When Pb substituting for In in Cu3In2AlO6 (space group C2/m) (1 in 6) is calculated with r²SCAN, the calculated maximum gap around the Fermi energy is 1.472 eV and the calculated ε(lowest unoccupied) − ε(highest occupied) is 0.000 eV.

When calcite-type GaBO3 (space group R-3c) is calculated with HSE, the calculated maximum gap around the Fermi energy is 5.733 eV and the calculated ε(lowest unoccupied) − ε(highest occupied) is 5.733 eV.

We ran r2SCAN0 on orthorhombic MoWO6 (space group Cmm2, No. 35) and found that its calculated maximum gap around the Fermi energy is 3.105 eV and its calculated ε(lowest unoccupied) − ε(highest occupied) is 3.105 eV.

When zinc-blende TiC is calculated with GGA-PBE, the calculated maximum gap around the Fermi energy is 0.411 eV and the calculated ε(lowest unoccupied) − ε(highest occupied) is 0.411 eV.

When neutral antisite C on the Ge sublattice in a sheet of GeC (32-atom supercell) is calculated with RPBE+D3, the calculated maximum gap around the Fermi energy is 1.662 eV and the calculated ε(lowest unoccupied) − ε(highest occupied) is 1.662 eV.

When substitutional vanadium on the Ti site (site 1 of 2) in orthorhombic Ti2ZrHfO8 (space group Cmm2, No. 35) (x_V = 25%) is calculated with B3LYP+D3(BJ)-ATM (remark: doubtful), the calculated maximum gap around the Fermi energy is 2.955 eV.

We ran GGA-PBEsol on substitutional Rb on the Cs site in cubic IrLiCs2C6N6 (space group Fm-3m, No. 225) (1/4 substitution) and found that its calculated maximum gap around the Fermi energy is 5.197 eV and its calculated ε(lowest unoccupied) − ε(highest occupied) is 5.197 eV.

We ran HSE06@PBE on neutral antisite As on the In sublattice (next to 1 As and 3 P) in monoclinic Ga2In3P3As2 (space group Cm, No. 8) (30-atom supercell) and found that its calculated maximum gap around the Fermi energy is 0.703 eV and its calculated ε(lowest unoccupied) − ε(highest occupied) is 0.703 eV.

We ran PBE+D3(BJ) on substitutional I on the Se site in trigonal Sn3S4Se2 (space group P-3m1, No. 164) (x_I = 12.5%) and found that its calculated maximum gap around the Fermi energy is 0.667 eV and its calculated ε(lowest unoccupied) − ε(highest occupied) is 0.000 eV.

Experiment gives undoped GaF3 (rhombohedral, R-3c) a band gap of 9.6 eV. We ran PBE+U on a neutral Cu interstitial in alpha-GaF3 (32-atom supercell) and found that its calculated maximum gap around the Fermi energy is 0.977 eV and its calculated ε(lowest unoccupied) − ε(highest occupied) is 0.000 eV.

We ran GGA-PBEsol on substitutional La on the Sr site in orthorhombic SrH2 (1/8 substitution) and found that its calculated maximum gap around the Fermi energy is 2.562 eV and its calculated ε(lowest unoccupied) − ε(highest occupied) is 0.000 eV.

We ran HSE06@PBE on substitutional Sn on the Ge site (site 5 of 5) in rhombohedral Ge5Si7 (space group R3, No. 146) (1/10 substitution) and found that its calculated maximum gap around the Fermi energy is 0.854 eV and its calculated ε(lowest unoccupied) − ε(highest occupied) is 0.854 eV.